DFT results

Crystal; Case; Functional; Remark; Result
a-InGaZnO (In:Ga:Zn = 2:1:3); "Zn atom (bonded to 5 O; 3.28 Å from the defect) at an O vacancy holding one H (charge -1; as H on metal; the missing O was bonded to 2 In and 1 Ga; nearest metals In at 1.9 Å, Ga at 1.9 Å, In at 2.4 Å, Zn at 2.6 Å and Zn at 3.3 Å)"; HSE06 on r2SCAN geometries; "such values missed their lab check; a learned potential made the glass; it may ionize in a larger cell; metals trap two of the electrons, and in HSE06 such forms are almost never as stable as charge +1"; electric quadrupole interaction constant C_Q(⁶⁷Zn) -12.1 MHz
amorphous oxide of Ga and Zn in the atomic ratio 1:2; Zn atom (bonded to 4 O at 1.88 to 2.10 Å) (the higher in coupling of 2 such), defect-free, quenched sample 7; LAK on r2SCAN geometries; "such values missed their lab check; a learned potential made the glass"; electric quadrupole interaction constant C_Q(⁶⁷Zn) 32.0 MHz
amorphous oxide of In and Zn in the atomic ratio 1:5; "Zn atom (bonded to 4 O; 3.33 Å from the defect) at an O vacancy holding one H (charge +1; as H on metal; the missing O was bonded to 2 In and 1 Zn; nearest metals Zn at 2.0 Å, In at 2.1 Å, In at 2.5 Å, Zn at 2.8 Å and Zn at 3.2 Å)"; HSE06 on r2SCAN geometries; "such values missed their lab check; a learned potential made the glass"; electric quadrupole interaction constant C_Q(⁶⁷Zn) 17.5 MHz
amorphous In-Ga-Zn oxide (In:Ga:Zn = 5:1:6); "Zn atom (neighbours O at 1.84, 1.87 and 1.93 Å; nearest metal Zn at 3.01 Å; 2.29 Å from the defect) at an O vacancy (charge +2; the missing O was bonded to 4 Zn; nearest metals Zn at 2.0 Å, Zn at 2.1 Å, Zn at 2.1 Å, Zn at 2.3 Å and Ga at 3.3 Å)"; LAK on r2SCAN geometries; "such values missed their lab check; a learned potential made the glass"; "electric quadrupole interaction constant C_Q(⁶⁷Zn) 54.7 MHz; η_Q 0.54"
amorphous oxide of In and Zn in the atomic ratio 1:3; "Zn atom (bonded to 4 O; 3.94 Å from the defect) at an O vacancy holding one H (charge -1; as H on metal; the missing O was bonded to 2 In and 2 Zn; nearest metals Zn at 1.9 Å, In at 1.9 Å, Zn at 2.1 Å, In at 2.4 Å and Zn at 2.7 Å)"; LAK on r2SCAN geometries; "such values missed their lab check; a learned potential made the glass; it may ionize in a larger cell; metals trap two of the electrons, and in HSE06 such forms are almost never as stable as charge +1"; electric quadrupole interaction constant C_Q(⁶⁷Zn) -12.2 MHz
amorphous In-Ga-Zn oxide (In:Ga:Zn = 4:1:1); Zn atom (bonded to 4 O at 1.84 to 2.05 Å), defect-free, quenched sample 6; r2SCAN with semicore states; "such values missed their lab check; a learned potential made the glass"; electric quadrupole interaction constant C_Q(⁶⁷Zn) -29.6 MHz
amorphous oxide of Ga and Zn in the atomic ratio 1:1; "Zn atom (bonded to 4 O; 2.35 Å from the defect) at interstitial H (charge +1; as a hydroxyl; nearest metals Ga at 2.3 Å, Ga at 2.3 Å, Zn at 2.4 Å, Ga at 2.7 Å and Zn at 3.0 Å)"; DFT (r2SCAN); "such values missed their lab check; a learned potential made the glass; includes a lasting rearrangement of the glass; the sign means little, as η is near 1"; "electric quadrupole interaction constant C_Q(⁶⁷Zn) 13.8 MHz; η_Q 0.96"
amorphous In-Zn oxide (In:Zn = 1:2); "Zn atom (neighbours O at 1.93, 2.00 and 2.11 Å; H at 1.59 Å; nearest metal Zn at 2.68 Å; 1.59 Å from the defect) at interstitial H (charge -1; as H on metal; nearest metals Zn at 1.6 Å, Zn at 1.9 Å, In at 2.2 Å, Zn at 3.0 Å and In at 3.4 Å)"; DFT (r2SCAN); "such values missed their lab check; a learned potential made the glass; usually not the lowest form at this charge; the sign means little, as η is near 1"; "electric quadrupole interaction constant C_Q(⁶⁷Zn) 24.7 MHz; η_Q 0.93"
amorphous oxide of Ga and Zn in the atomic ratio 5:1; "Zn atom (bonded to 4 O; 2.62 Å from the defect) at interstitial H (charge -1; as a hydroxyl; nearest metals Ga at 2.5 Å, Zn at 2.6 Å, Ga at 2.7 Å, Zn at 2.8 Å and Ga at 3.0 Å)"; DFT (r2SCAN); "such values missed their lab check; a learned potential made the glass; metals trap two of the electrons"; "electric quadrupole interaction constant C_Q(⁶⁷Zn) -14.8 MHz; η_Q 0.14"
amorphous oxide of Ga and Zn in the atomic ratio 1:5; "Zn atom (bonded to 3 O; to 4 O without the defect; 1.78 Å from the defect) at an O vacancy (charge 0; the missing O was bonded to 1 Ga and 2 Zn; nearest metals Ga at 1.5 Å, Zn at 1.5 Å, Zn at 1.8 Å, Ga at 3.1 Å and Zn at 3.2 Å)"; HSE06 on r2SCAN geometries; "such values missed their lab check; a learned potential made the glass"; electric quadrupole interaction constant C_Q(⁶⁷Zn) 18.0 MHz
a-InGaZnO (In:Ga:Zn = 2:1:1); "Zn atom (bonded to 4 O; 3.81 Å from the defect) at an O vacancy (charge 0; the missing O was bonded to 3 In and 1 Zn; nearest metals Zn at 1.5 Å, In at 2.1 Å, In at 2.1 Å, In at 2.6 Å and In at 3.5 Å)"; HSE06 on r2SCAN geometries; "such values missed their lab check; a learned potential made the glass; it may ionize in a larger cell"; electric quadrupole interaction constant C_Q(⁶⁷Zn) 21.5 MHz
amorphous oxide of In and Zn in the atomic ratio 5:1; "Zn atom (bonded to 4 O; to 5 O without the defect; 3.07 Å from the defect) at interstitial H (charge -1; as H on metal; nearest metals In at 1.8 Å, In at 1.9 Å, In at 2.1 Å, Zn at 3.1 Å and In at 3.4 Å)"; LAK on r2SCAN geometries; "such values missed their lab check; a learned potential made the glass; the structure isn't a minimum in HSE06; usually not the lowest form at this charge"; electric quadrupole interaction constant C_Q(⁶⁷Zn) 44.0 MHz
amorphous In-Zn oxide (In:Zn = 2:1); "Zn atom (neighbours O at 1.91, 1.97, 2.04 and 2.06 Å; nearest metal Zn at 2.89 Å; 3.25 Å from the defect) at interstitial H (charge +1; as a hydroxyl; nearest metals Zn at 2.4 Å, In at 2.6 Å, In at 2.8 Å, In at 2.9 Å and In at 3.0 Å)"; HSE06 on r2SCAN geometries; "such values missed their lab check; a learned potential made the glass; the structure isn't a minimum in HSE06"; "electric quadrupole interaction constant C_Q(⁶⁷Zn) 29.1 MHz; η_Q 0.82"
a-InGaZnO (In:Ga:Zn = 10:1:1); Zn atom (bonded to 4 O at 1.94 to 2.09 Å), defect-free, quenched sample 7; r2SCAN with semicore states; "such values missed their lab check; a learned potential made the glass"; electric quadrupole interaction constant C_Q(⁶⁷Zn) -19.1 MHz
amorphous oxide of In and Zn in the atomic ratio 1:1; "Zn atom (bonded to 4 O; 3.39 Å from the defect) at an O vacancy (charge +2; the missing O was bonded to 1 In and 2 Zn; nearest metals Zn at 2.0 Å, Zn at 2.1 Å, In at 2.2 Å, Zn at 3.4 Å and Zn at 3.6 Å)"; HSE06 on r2SCAN geometries; "such values missed their lab check; a learned potential made the glass"; electric quadrupole interaction constant C_Q(⁶⁷Zn) -29.0 MHz
a-InGaZnO (In:Ga:Zn = 1:1:4); Zn atom (bonded to 5 O at 1.97 to 2.41 Å), defect-free, quenched sample 6; LAK on r2SCAN geometries; "such values missed their lab check; a learned potential made the glass"; electric quadrupole interaction constant C_Q(⁶⁷Zn) 17.3 MHz
amorphous InGaZnO4 of low density (5.24 g/cm³); "Zn atom (bonded to 4 O; 3.02 Å from the defect) at an O vacancy holding two H (charge 0; as two H on metals; the missing O was bonded to 1 In, 1 Ga and 1 Zn; nearest metals Ga at 1.7 Å, Zn at 2.0 Å, In at 2.6 Å, Zn at 3.0 Å and In at 3.6 Å)"; LAK on r2SCAN geometries; "such values missed their lab check; a learned potential made the glass; includes a lasting rearrangement of the glass"; electric quadrupole interaction constant C_Q(⁶⁷Zn) 27.2 MHz
amorphous oxide of Ga and Zn in the atomic ratio 2:1; "Zn atom (bonded to 3 O; to 4 O without the defect; 2.72 Å from the defect) at an O vacancy (charge +2; the missing O was bonded to 3 Ga and 1 Zn; nearest metals Ga at 2.4 Å, Ga at 2.4 Å, Ga at 2.5 Å, Zn at 2.7 Å and Zn at 3.0 Å)"; LAK on r2SCAN geometries; "such values missed their lab check; a learned potential made the glass; includes a lasting rearrangement of the glass"; electric quadrupole interaction constant C_Q(⁶⁷Zn) 60.4 MHz
a-InGaZnO (In:Ga:Zn = 2:1:2); "Zn atom (bonded to 4 O; 3.10 Å from the defect) at interstitial H (charge -1; as H on metal; nearest metals Ga at 1.7 Å, In at 1.8 Å, Zn at 3.0 Å, In at 3.0 Å and Zn at 3.1 Å)"; LAK on r2SCAN geometries; "such values missed their lab check; a learned potential made the glass; usually not the lowest form at this charge; includes a lasting rearrangement of the glass"; electric quadrupole interaction constant C_Q(⁶⁷Zn) 21.3 MHz
a-InGaZnO (In:Ga:Zn = 1:1:2); Zn atom (bonded to 4 O at 1.87 to 2.09 Å), defect-free, quenched sample 7; r2SCAN with semicore states; "such values missed their lab check; a learned potential made the glass"; electric quadrupole interaction constant C_Q(⁶⁷Zn) -23.0 MHz
a-InGaZnO (In:Ga:Zn = 1:2:1); "Zn atom (bonded to 4 O; 2.29 Å from the defect) at an O vacancy holding two H (charge +2; as one H on metal and a hydroxyl; the missing O was bonded to 2 Ga and 1 Zn; nearest metals Ga at 1.6 Å, Zn at 2.7 Å, Ga at 2.8 Å, Ga at 2.8 Å and Ga at 3.1 Å)"; DFT (r2SCAN); "such values missed their lab check; a learned potential made the glass; the sign means little, as η is near 1"; "electric quadrupole interaction constant C_Q(⁶⁷Zn) -28.6 MHz; η_Q 0.92"
a-InGaZnO (In:Ga:Zn = 5:1:3); Zn atom (bonded to 5 O at 2.01 to 2.27 Å), defect-free, quenched sample 6; r2SCAN with semicore states; "such values missed their lab check; a learned potential made the glass"; electric quadrupole interaction constant C_Q(⁶⁷Zn) 11.2 MHz
amorphous In-Ga-Zn oxide (In:Ga:Zn = 1:4:1); "Zn atom (bonded to 4 O; 3.00 Å from the defect) at an O vacancy with one H 3.1 Å away (charge -1; as H on metal; the missing O was bonded to 3 Ga; the metals nearest to the vacant site are Ga at 1.6 Å, Ga at 2.3 Å, Ga at 2.6 Å, Ga at 3.0 Å and Zn at 3.2 Å)"; HSE06 on r2SCAN geometries; "such values missed their lab check; a learned potential made the glass; it may ionize in a larger cell; metals trap two of the electrons, and in HSE06 such forms are almost never as stable as charge +1; includes a lasting rearrangement of the glass; the sign means little, as η is near 1"; electric quadrupole interaction constant C_Q(⁶⁷Zn) -10.3 MHz
a-InGaZnO (In:Ga:Zn = 1:3:2); "Zn atom (bonded to 4 O; 3.59 Å from the defect) at interstitial H (charge +1; as a hydroxyl; nearest metals Ga at 2.4 Å, Zn at 2.6 Å, Ga at 2.7 Å, Ga at 2.9 Å and Zn at 3.0 Å)"; DFT (r2SCAN); "such values missed their lab check; a learned potential made the glass"; "electric quadrupole interaction constant C_Q(⁶⁷Zn) -23.1 MHz; η_Q 0.29"